tetragonal VPd<sub>4</sub>Au<sub>3</sub> (space group No. 139); r2SCAN meta-GGA; N(E<sub>F</sub>) with SOC: 0.46 per eV per atom
CoNi2Pt6 (space group P-1); r2SCAN meta-GGA; N(E<sub>F</sub>) with SOC: 0.99 per eV per atom; cohesive energy E<sub>c</sub> including the spin-orbit interaction: 5.04 eV/atom
La2Pd3PtAl4 (space group P-4m2); r2SCAN meta-GGA; N(E<sub>F</sub>) with SOC: 0.69 per eV per atom
tetragonal PtZnGa (space group No. 129); r2SCAN meta-GGA; N(E<sub>F</sub>) with SOC: 0.38 per eV per atom
TiWB (space group Fmmm); r2SCAN meta-GGA; N(E<sub>F</sub>) with SOC: 0.61 per eV per atom; cohesive energy E<sub>c</sub> including the spin-orbit interaction: 6.67 eV/atom
La4AuSn (space group P21/m); r2SCAN meta-GGA; N(E<sub>F</sub>) with SOC: 0.92 per eV per atom
tetragonal Ca<sub>2</sub>Pt<sub>4</sub>Ga<sub>3</sub>Sb (space group No. 115); r2SCAN meta-GGA; N(E<sub>F</sub>) with SOC: 0.48 per eV per atom
monoclinic KTl<sub>2</sub>RuBr<sub>8</sub> (space group No. 10); r2SCAN+rVV10; N(E<sub>F</sub>) with SOC: 0.59 per eV per atom
monoclinic UZrSe<sub>4</sub> (space group No. 12); r2SCAN+rVV10; N(E<sub>F</sub>) with SOC: 0.38 per eV per atom
tetragonal CrPd<sub>14</sub>Au (space group No. 123); r2SCAN meta-GGA; N(E<sub>F</sub>) with SOC: 1.45 per eV per atom
tetragonal Hf<sub>3</sub>MnCo<sub>2</sub> (space group No. 123); r2SCAN meta-GGA; N(E<sub>F</sub>) with SOC: 0.52 per eV per atom; cohesive energy E<sub>c</sub> including the spin-orbit interaction: 5.38 eV/atom
orthorhombic BaPd<sub>3</sub>Sn (space group No. 74); r2SCAN meta-GGA; N(E<sub>F</sub>) with SOC: 0.44 per eV per atom
monoclinic MgCoSn<sub>3</sub> (space group No. 12); r2SCAN meta-GGA; N(E<sub>F</sub>) with SOC: 0.36 per eV per atom
trigonal LaY<sub>2</sub>Sb<sub>3</sub> (space group No. 164); r2SCAN+rVV10; N(E<sub>F</sub>) with SOC: 0.12 per eV per atom
tetragonal WRh<sub>9</sub>Ga<sub>2</sub> (space group No. 123); r2SCAN meta-GGA; N(E<sub>F</sub>) with SOC: 0.92 per eV per atom
orthorhombic HfTi<sub>2</sub>B<sub>4</sub> (space group No. 71); r2SCAN meta-GGA; N(E<sub>F</sub>) with SOC: 0.28 per eV per atom; cohesive energy E<sub>c</sub> including the spin-orbit interaction: 6.69 eV/atom